- A-La2O3, La vacancy defect (VLa), in the q = -3 charge state: r2SCAN (remark: such values missed their lab check, which had only other elements) initial-state La 3d binding-energy shift from the perfect crystal (mean over 3 atoms 3.7 Å from the defect's centre) -0.11 eV, initial-state La 3d binding-energy shift from the perfect crystal (one atom 3.8 Å from the defect's centre) -0.34 eV, initial-state La 3d binding-energy shift from the perfect crystal (mean over 4 atoms 3.9 Å from the defect's centre) -0.36 eV, initial-state La 3d binding-energy shift from the perfect crystal (one atom 5.5 Å from the defect's centre) -0.55 eV